transition-state theory on r2SCAN+rVV10 run on clean Mo(110), Mo(C6H6)2 adsorbed on a full inhibitor layer of acetic acid (bound by AcOH → C2H3O* + O* + ½ H2; 3.9 per nm²), less one molecule per cell,, 1.54 nm² cell (remark: not checked against measurements; a structure isn't fully relaxed; with estimated vibrations) finished: Arrhenius desorption activation energy of the intact molecule at 250 °C = 1.02 eV, lg(A/s⁻¹) for desorption of the undissociated molecule, T = 250 °C = 16.4, log10 of the rate coefficient for molecular desorption in s⁻¹ at 150 °C = 4.3, log10 of the rate coefficient for molecular desorption in s⁻¹ at 250 °C = 6.6, log10 of the rate coefficient for molecular desorption in s⁻¹ at 350 °C = 8.2
transition-state theory on r2SCAN+rVV10 run on bare TiN(100) surface, tricarbonyl(1,3-cyclohexadiene)ruthenium adsorbed on a full inhibitor layer of acetic acid (bound by AcOH → C2H3O2* + ½ H2; 5.6 per nm²), less one molecule per cell,, 1.78 nm² cell (remark: not checked against measurements; with estimated vibrations) finished: Arrhenius desorption activation energy of the intact molecule at 250 °C = 1.27 eV, lg(A/s⁻¹) for desorption of the undissociated molecule, T = 250 °C = 19.8, log10 of the rate coefficient for molecular desorption in s⁻¹ at 150 °C = 4.6, log10 of the rate coefficient for molecular desorption in s⁻¹ at 250 °C = 7.5, log10 of the rate coefficient for molecular desorption in s⁻¹ at 350 °C = 9.5
transition-state theory on r2SCAN+rVV10 run on β-Si₃N₄(0001) with 6.0 OH/nm² and 6.0 NH/nm², (ethylcyclopentadienyl)(pyrrolyl)ruthenium adsorbed, 1.50 nm² cell (remark: not checked against measurements; the slab has a lower form) finished: Arrhenius desorption activation energy of the intact molecule at 250 °C = 0.97 eV, lg(A/s⁻¹) for desorption of the undissociated molecule, T = 250 °C = 18.3, log10 of the rate coefficient for molecular desorption in s⁻¹ at 150 °C = 6.7, log10 of the rate coefficient for molecular desorption in s⁻¹ at 250 °C = 9.0, log10 of the rate coefficient for molecular desorption in s⁻¹ at 350 °C = 10.4, log10 of the rate coefficient for molecular desorption in s⁻¹ at 450 °C = 11.5
transition-state theory on ωB97M-V//r2SCAN+rVV10 run on 4H-SiC(0001), with one OH on each top Si atom, aniline adsorbed, 0.98 nm² cell (remark: not checked against measurements; on the hexagonally stacked one of this polytype's two terraces) finished: Arrhenius desorption activation energy of the intact molecule at 250 °C = 0.57 eV, log10 of the rate coefficient for molecular desorption in s⁻¹ at 150 °C = 10.2, log10 of the rate coefficient for molecular desorption in s⁻¹ at 250 °C = 11.5, log10 of the rate coefficient for molecular desorption in s⁻¹ at 350 °C = 12.4, log10 of the rate coefficient for molecular desorption in s⁻¹ at 450 °C = 13.0
transition-state theory on optB88-vdW//r2SCAN+rVV10 run on clean Ru(0001), (2,4-dimethylpentadienyl)(ethylcyclopentadienyl)ruthenium adsorbed on a full inhibitor layer of pyridine (bound by pyridine → pyridine*; 2.5 per nm²), 1.57 nm² cell (remark: not checked against measurements; with estimated vibrations) finished: Arrhenius desorption activation energy of the intact molecule at 250 °C = 0.88 eV, log10 of the rate coefficient for molecular desorption in s⁻¹ at 150 °C = 8.4, log10 of the rate coefficient for molecular desorption in s⁻¹ at 250 °C = 10.4, log10 of the rate coefficient for molecular desorption in s⁻¹ at 350 °C = 11.8
transition-state theory on r2SCAN+rVV10 run on amorphous TiO₂ with 4.1 OH per 100 Å² of surface, TiCl4 adsorbed on a full inhibitor layer of aniline (bound by aniline + OH* → C6H6N* + H2O; 2.7 per nm²), less one molecule per cell,, 1.46 nm² cell (remark: not checked against measurements; one patch of a glass that a learned potential made; with estimated vibrations) finished: Arrhenius desorption activation energy of the intact molecule at 250 °C = 1.97 eV, lg(A/s⁻¹) for desorption of the undissociated molecule, T = 250 °C = 16.9, log10 of the rate coefficient for molecular desorption in s⁻¹ at 150 °C = -6.7, log10 of the rate coefficient for molecular desorption in s⁻¹ at 250 °C = -2.1, log10 of the rate coefficient for molecular desorption in s⁻¹ at 350 °C = 0.9
transition-state theory on rev-vdW-DF2//r2SCAN+rVV10 run on amorphous SiO₂ with 4.1 OH per 100 Å² of surface, H2 adsorbed on a full inhibitor layer of acetic acid (bound by AcOH + OH* → C2H3O2* + H2O; 3.4 per nm²), 1.45 nm² cell (remark: r2SCAN+rVV10 missed its lab check on layers' densities and losses; one patch of a glass that a learned potential made; the slab has a lower form) finished: Arrhenius desorption activation energy of the intact molecule at 250 °C = 0.02 eV, log10 of the rate coefficient for molecular desorption in s⁻¹ at 150 °C = 12.6, log10 of the rate coefficient for molecular desorption in s⁻¹ at 250 °C = 12.7, log10 of the rate coefficient for molecular desorption in s⁻¹ at 350 °C = 12.7, log10 of the rate coefficient for molecular desorption in s⁻¹ at 450 °C = 12.7
transition-state theory on rev-vdW-DF2//r2SCAN+rVV10 run on amorphous HfO2 with 6.7 OH per nm², MoCl5 adsorbed on a full inhibitor layer of 3-hexyne (bound by hexyne + H* → C6H11*; 2.5 per nm²), less one molecule per cell,, 1.19 nm² cell (remark: not checked against measurements; one patch of a glass that a learned potential made; with estimated vibrations) finished: Arrhenius desorption activation energy of the intact molecule at 400 °C = 1.06 eV, log10 of the rate coefficient for molecular desorption in s⁻¹ at 250 °C = 8.6, log10 of the rate coefficient for molecular desorption in s⁻¹ at 400 °C = 10.8, log10 of the rate coefficient for molecular desorption in s⁻¹ at 550 °C = 12.3
transition-state theory on r2SCAN+rVV10 run on clean W(110), tetrakis(dimethylamido)molybdenum adsorbed on a full inhibitor layer of (dimethylamino)trimethylsilane (bound by SiMe3(NMe2) → SiC5H14N* + ½ H2; 2.0 per nm²), less one molecule per cell,, 1.48 nm² cell (remark: not checked against measurements; with estimated vibrations) finished: Arrhenius desorption activation energy of the intact molecule at 250 °C = 3.03 eV, lg(A/s⁻¹) for desorption of the undissociated molecule, T = 250 °C = 23.1, log10 of the rate coefficient for molecular desorption in s⁻¹ at 150 °C = -12.9, log10 of the rate coefficient for molecular desorption in s⁻¹ at 250 °C = -6.0, log10 of the rate coefficient for molecular desorption in s⁻¹ at 350 °C = -1.4
transition-state theory on rev-vdW-DF2//r2SCAN+rVV10 run on wurtzite CoO(0001) with 5.7 bridging OH per nm² (a model of cobalt's native oxide), MoCl5 adsorbed on a full inhibitor layer of aniline (bound by aniline + OH* → C6H6N* + H2O; 3.6 per nm²), 1.40 nm² cell (remark: not checked against measurements; it binds more strongly between the inhibitors; the adsorbed precursor is ionized, so this holds only at about one per cell; this method nearly closes the oxide's gap; with estimated vibrations) finished: Arrhenius desorption activation energy of the intact molecule at 400 °C = 1.39 eV, log10 of the rate coefficient for molecular desorption in s⁻¹ at 250 °C = 2.8, log10 of the rate coefficient for molecular desorption in s⁻¹ at 400 °C = 5.8, log10 of the rate coefficient for molecular desorption in s⁻¹ at 550 °C = 7.7
transition-state theory on r2SCAN+rVV10 run on clean Cu(111), tetrakis(tert-butoxo)hafnium adsorbed on a full inhibitor layer of 3-hexyne (bound by hexyne → C6H9* + ½ H2; 2.7 per nm²), 1.48 nm² cell (remark: not checked against measurements; the inhibitors move aside, over an unknown barrier; with estimated vibrations) finished: Arrhenius desorption activation energy of the intact molecule at 250 °C = 0.94 eV, lg(A/s⁻¹) for desorption of the undissociated molecule, T = 250 °C = 20.8, log10 of the rate coefficient for molecular desorption in s⁻¹ at 150 °C = 9.6, log10 of the rate coefficient for molecular desorption in s⁻¹ at 250 °C = 11.8
transition-state theory on r2SCAN+rVV10 run on amorphous Al₂O₃ with 7.2 OH per 100 Å² of surface, MoO2Cl2 adsorbed on a full inhibitor layer of HCOOH (bound by HCOOH + OH* → CHO2* + H2O; 4.5 per nm²), less one molecule per cell,, 1.11 nm² cell (remark: not checked against measurements; one patch of a glass that a learned potential made; the slab has a lower form; with estimated vibrations) finished: Arrhenius desorption activation energy of the intact molecule at 400 °C = 0.76 eV, lg(A/s⁻¹) for desorption of the undissociated molecule, T = 400 °C = 17.3, log10 of the rate coefficient for molecular desorption in s⁻¹ at 250 °C = 9.9, log10 of the rate coefficient for molecular desorption in s⁻¹ at 400 °C = 11.6, log10 of the rate coefficient for molecular desorption in s⁻¹ at 550 °C = 12.6